Calculated properties

Calculations on W(NtBu)2(NMe2)2 adsorbed on 4H-SiC(0001), with one H on each top Si atom (coverage 0.64 per nm², intact) with r2SCAN+rVV10 yield a minimum non-bonding H···H separation, adsorbate to surface of 2.35 Å.